{"compound": "anatase TiO2", "system": "vanadium at the Ti position, charge 0, spin 1/2, about Cs symmetry, nucleus: V with 6 O at 1.77 to 2.08 Å, part of the defect and with the most spin", "method": "HSE06", "net unpaired spin inside the atomic Voronoi polyhedron [electrons]": 0.973, "s-projected spin magnetization within the atom's PAW sphere [electrons]": 0.006, "p contribution to the site's PAW-sphere spin magnetisation [electrons]": 0.008, "Nd↑ − Nd↓ in the atom's PAW sphere [electrons]": 0.960}
{"compound": "α-Al2O3", "system": "Te at the O position (Te_O), net spin 1 μB at charge +1 and 0 μB at charge 0", "method": "HSE06", "donor level (0/1+) above Ev [eV]": 3.69, "donor level (0/1+) below Ec [eV]": 4.43}
{"compound": "rutile GeO2", "system": "oxygen divacancy (V_O–V_O), charge +1, spin 1/2, about C2h symmetry, nucleus: Ge with 4 O at 1.86 to 1.97 Å, with the most spin, mean of 2 alike", "method": "DD-PBE0 on HSE06 geometries", "germanium-73 quadrupole coupling constant (QCC) [MHz]": 57.7, "net unpaired spin inside the atomic Voronoi polyhedron [electrons]": 0.266}
{"compound": "Mg_6 cluster on α-cristobalite SiO2(101) (2.4 OSiMe3/nm², 2.4 OH/nm²)", "system": "lowest flat-lying form", "method": "r2SCAN+rVV10", "remark": "the flat form isn't level", "r_min(Mg-Mg) within the cluster [angstrom]": 3.09, "minimum distance to surface H atoms [angstrom]": 3.16, "sum of the Bader charges of the cluster atoms [e]": 0.22, "Hirshfeld-partitioned net spin moment on the supported cluster [Bohr magnetons]": 0.0, "cluster adhesion energy referenced to the unrelaxed gas-phase cluster in its supported shape (positive means bound) [eV]": 0.56}
{"compound": "half-monolayer (2×1) phase of O in triply coordinated sites on Mo(110)", "system": "C atom (in C13H17HfO; bonded to 3 C and Hf; one of 2 alike) of reacted Hf(MeCp)2Me(OMe) (split into C13H17HfO (on Mo and O) and CH3 (on Mo)), coverage 0.55 per nm²", "method": "RPBE ΔSCF on r2SCAN+rVV10 geometries", "remark": "its lab check passed, but had no case like this; other products may be lower", "C 1s BE (vs. EF, one-point calibration to experiment) [eV]": 284.93}
{"compound": "sodium and yttrium co-doped ZnO, rocksalt phase, at 25% and 25% of the cation sites, respectively", "system": "stress-free, one quasi-random Zn24Na12Y12O48 cell", "method": "HSE06 on r2SCAN+rVV10 geometries", "remark": "this method missed its lab check", "calculated E_gap (counting any defect levels) [eV]": 3.8}
{"compound": "hexagonal La2O3", "space_group": "P-3m1, #164", "system": "Ge at the La position (Ge_La), charge -2, spin 1/2, about C1 symmetry, nucleus: Ge with 2 O at 1.94 to 1.98 Å and 1 La at 3.25 Å, part of the defect and with the most spin", "method": "r2SCAN on HSE06 geometries", "remark": "this charge is never the stable one; the sign means little, as η is near 1", "germanium-73 quadrupole coupling constant (QCC) [MHz]": 47.1}
{"compound": "monoclinic HfO2", "space_group": "P21/c", "system": "Bi on Hf's site, charge 0, spin 1/2, about C1 symmetry", "method": "PBEsol on HSE06 geometries", "remark": "this charge is never the stable one", "N↑ − N↓ summed over all Bi atoms [electrons]": 0.21, "N↑ − N↓ summed over all Hf atoms [electrons]": 0.03, "N↑ − N↓ summed over all O atoms [electrons]": 0.76}
{"compound": "ZnTe", "space_group": "F-43m", "system": "Al on Zn's site next to a vacancy of Te, charge +1, Cs symmetry, atom: the defect's Al, with 1 Zn and 3 Te as neighbours", "method": "r²SCAN", "remark": "the structure may be metastable in r2SCAN", "largest eigenvalue of the on-site force-constant matrix (all other atoms held fixed) [eV/Å²]": 6.55, "second-largest eigenvalue of the single-atom Hessian (all other atoms frozen) [eV/Å²]": 6.52, "minimum principal value of the onsite force-constant tensor Φii (all other atoms clamped) [eV/Å²]": 4.80}
{"compound": "zinc-blende GaAs", "system": "Pt at the Ga position (Pt_Ga), charge -2, spin 1/2, about Cs symmetry, nucleus: As with 4 Ga at 2.45 to 2.48 Å, 6.26 Å from the atom with the most spin, mean of 2 alike", "method": "r2SCAN on HSE06 geometries", "remark": "the isotropic part lacks core polarization; in a test radical the isotropic part was over 25% off the all-electron value", "isotropic part of the ⁷⁵As hyperfine interaction [MHz]": 53.8, "axial component T of the As-75 hyperfine tensor (A∥ = a_iso + 2T) [MHz]": 8.89}
{"compound": "diamond-cubic Ge", "space_group": "Fd-3m", "system": "B on Ge's site next to interstitial O, at the measured lattice, charge -1, C1 but nearly Cs symmetry", "method": "RPBE", "O–B bond length at the defect (64-site supercell, single k-point) [angstrom]": 1.381}
{"compound": "AlF3", "system": "recoiling Al atom, α-AlF3 structure, bonded to 6 F, 176-atom cell at 0 K, kicked about 3° off [10-10], 40° from pointing at a bonded neighbour, on a line that passes 1.1 Å from the F atom 1.4 Å ahead, one trajectory after a recoil of 81 eV", "method": "HSE06 on r2SCAN geometries", "remark": "not checked against measurements", "max. PE over trajectory frames (perfect lattice taken as zero) [eV]": 50.65}